Simulation summary

SevenNet-0 (machine-learned potential) gives Ge1 O6 Si2 (C2) a volume of 13.7 Å³ per atom.
PBE+U gives As3 Co5 Eu1 (Cmcm) a magnetic moment of 0.64 μB per atom.
MACE-MPA-0 (machine-learned potential) gives Ge7C (P3m1) a shear modulus (Hill average) of 35.75 GPa, a Young's modulus (Hill average) of 90.78 GPa, an elastic constant C11 of 111.4 GPa, an elastic constant C12 of 45.92 GPa, an elastic constant C13 of 34.67 GPa and an elastic constant C33 of 138.7 GPa.
r²SCAN predicts that C6 In1 (P6/mmm) (remark: doubtful: it includes the strain energy of another functional's geometry) has a formation energy of 0.08 eV per atom.
rVV10 predicts that ScPbPI2 (P-6m2) has a volume of 39.0 Å³ per atom.
GGA-PBE gives WReO6 (P4/mmm) (+3% biaxial strain in the (110) plane) a volume of 14.4 Å³ per atom.
GGA-PBEsol predicts that Hf3 O8 Si1 (Pmmm) has a formation energy of -3.08 eV per atom.
HSE gives Al1 N1 (P6_3/mmc) a theoretical band gap of 2.96 eV. In the lab, Al1 N1 (wurtzite, P63mc) shows a band gap of 6.2 eV (300 K, direct).
GGA-PBEsol gives a two-dimensional structure of Ge1 Sb2 Se2 Te2 (remark: doubtful) an electron affinity of 5.24 eV.
GGA-PBE predicts that Hf1 N5 Nb4 (I4/mmm) (uniaxial strain ∥ [001]: +1.5%) has a density of states within about 0.2 eV of the Fermi level of 0.364 states/eV per atom, an energy relative to the unstrained cell of 3.412 meV/atom and a uniaxial stress, positive in tension of 6.868 GPa.
MACE-MPA-0 (machine-learned potential) predicts that Ge1 O6 Sr2 Ti1 (Fm-3m) has a formation energy of -2.86 eV per atom.
PBEsol+D3(BJ) gives Sr3Hg3As2P (P-6) (on the lattice of Ca3Hg3As2P) a density of states within about 0.2 eV of the Fermi level of 0.374 states/eV per atom.
PBE0@PBE gives Ge3 O8 Si1 (C2/m) a theoretical band gap of 4.92 eV.
DFT-LDA gives C3 Ta2 V1 (C2/m) (C2/m-type ordering) (remark: doubtful: it includes the strain energy of another functional's geometry) a formation energy of -0.63 eV per atom.
GGA-PBE predicts that Ge1 O4 Si1 (P-3m1) (under 2 GPa pressure) has a volume of 18.9 Å³ per atom.
PET-OMAD-S (machine-learned potential) predicts that As1 Si1 V6 (Pm-3) (uniaxial strain ∥ [001]: -0.5%) has a volume of 12.6 Å³ per atom.
HSEsol gives Ge2 N2 O1 (Cmc2_1) (ε_biax = -3% in the (010) plane) a theoretical smallest direct gap of 4.427 eV.
PET-MAD-S 1.6 (machine-learned potential) gives Cu2ClBr (Amm2) (remark: without LO-TO splitting) a highest zone-center phonon of 202 cm⁻¹.
GGA-PBE gives Ge2 Nb1 O8 Sc1 (I-4) (remark: doubtful: it includes the strain energy of another functional's geometry) a formation energy of -2.27 eV per atom.
GGA-PBE gives Hf1 Mo1 N2 (P-6m2) (ε_biax = +2.4% in the (11-20) plane) a density of states within about 0.2 eV of the Fermi level of 0.391 states/eV per atom and a mean in-plane stress, positive in tension of 14.39 GPa.
GGA-PBEsol gives Co1 Fe1 Ni1 Pt1 (Pmmm) (ε_biax = +0.8% in the (010) plane) a volume of 12.0 Å³ per atom.
GGA-PBEsol gives Cr1 Mo1 O6 (P4/mbm) a formation energy of -1.63 eV per atom.
GGA-PBE gives Cu (Fm-3m) a bulk modulus of 144 GPa. In the lab, Cu (Fm-3m) shows a bulk modulus of 133 GPa (298 K).
HSE06@PBE gives Al3 As2 Sb1 (P3m1) (uniaxial strain ∥ [0001]: -0.75%) a theoretical smallest direct gap of 1.423 eV.
PET-OMAD-S (machine-learned potential) predicts that Al7 Mo1 Rh3 W1 (P312) has a volume of 14.5 Å³ per atom.
HSE06@PBE gives Cd1 Mg3 Se6 Zn2 (P3m1) (+3.38% shear deformation between [1-100] and [0001]) a theoretical smallest direct gap of 2.045 eV.
DFT-LDA gives Mg3 Na2 Te4 (P-43m) a theoretical band gap of 2.11 eV.
GGA-PBE gives Hg1 Mg1 Se1 Te1 (Pmm2) (with the lattice vectors of CdHgSeTe) (remark: doubtful: the gap is so narrow that the bands may be inverted) an electron effective mass of 0.05 electron masses.
WC gives N2 Si1 Ti1 (R-3m) (under 15 GPa pressure) a density of states within about 0.2 eV of the Fermi level of 0.140 states/eV per atom.
HSE gives Ce3 O8 Zr1 (P4/mmm) a theoretical smallest direct gap of 3.585 eV.
EAM (force field) predicts that Cu2AuAg (Pmm2) (+1% biaxial strain in the (001) plane, other dimensions held) has an energy relative to the unstrained cell of 2.637 meV/atom and a mean in-plane stress, positive in tension of 2.808 GPa.
MACE-MPA-0 (machine-learned potential) gives NiHfTa2O8 (P2) (remark: without LO-TO splitting) a highest zone-center phonon of 817 cm⁻¹.